Calculated properties

## cubic KCl (110)/cubic Y3Al5O12 (110), coincidence cell 2
r²SCAN+rVV10 with HSE06 band edges results
valence band offset ΔEv (positive if lower in the substrate): -1.10 eV
conduction band offset ΔEc (positive if lower in the substrate): -0.753 eV

## orthorhombic KCuO2 (010)/trigonal Ge2Sb2Te5 (0001)
r²SCAN+rVV10 with HSE06 band edges results
valence band offset ΔEv (positive if lower in the substrate): -0.779 eV
conduction band offset ΔEc (positive if lower in the substrate): 1.83 eV

## hexagonal InN (10-10)/cubic BN (110)
r²SCAN+rVV10 with HSE06 band edges results
valence band offset ΔEv (positive if lower in the substrate): 0.807 eV
conduction band offset ΔEc (positive if lower in the substrate): -4.30 eV

## orthorhombic ZnGeN2 (100)/hexagonal ZnO (10-10)
r²SCAN+rVV10 with HSE06 band edges results
valence band offset ΔEv (positive if lower in the substrate): 0.825 eV
conduction band offset ΔEc (positive if lower in the substrate): 1.57 eV

## trigonal MgBr2 (0001)/tetragonal HfSiO4 (100)
r²SCAN+rVV10 with HSE06 band edges results
valence band offset ΔEv (positive if lower in the substrate): 1.12 eV
conduction band offset ΔEc (positive if lower in the substrate): -0.707 eV

## cubic KF (100)/tetragonal Rb2HgO2 (110), coincidence cell 2
r²SCAN+rVV10 with HSE06 band edges results
valence band offset ΔEv (positive if lower in the substrate): -2.84 eV
conduction band offset ΔEc (positive if lower in the substrate): 2.17 eV

## hexagonal PbI2 (0001) [4H polytype]/hexagonal MoTe2 (0001)
r²SCAN+rVV10 with HSE06 band edges results
valence band offset ΔEv (positive if lower in the substrate): -1.39 eV
conduction band offset ΔEc (positive if lower in the substrate): -0.395 eV

## rhombohedral CdCl2 (0001)/cubic ThO2 (111), coincidence cell 2
r²SCAN+rVV10 with HSE06 band edges results
valence band offset ΔEv (positive if lower in the substrate): -1.87 eV
conduction band offset ΔEc (positive if lower in the substrate): -3.04 eV

## tetragonal TeO2 (110)/cubic CaF2 (111)
r²SCAN+rVV10 with HSE06 band edges results
valence band offset ΔEv (positive if lower in the substrate): 2.75 eV
conduction band offset ΔEc (positive if lower in the substrate): -2.62 eV

## cubic LiCl (100)/tetragonal HgCdTe2 (100) [zincblende (110)]
r²SCAN+rVV10 with HSE06 band edges results
valence band offset ΔEv (positive if lower in the substrate): -2.58 eV
conduction band offset ΔEc (positive if lower in the substrate): 4.88 eV

## Fm-3m PbF2(111) on P2/c ScTaO4(010), fit 3
r²SCAN+rVV10 with HSE06 band edges results
valence band offset ΔEv (positive if lower in the substrate): 0.0747 eV
conduction band offset ΔEc (positive if lower in the substrate): -0.289 eV

## trigonal SnS2 (0001)/tetragonal BiOF (001)
r²SCAN+rVV10 with HSE06 band edges results
valence band offset ΔEv (positive if lower in the substrate): 0.160 eV
conduction band offset ΔEc (positive if lower in the substrate): -1.76 eV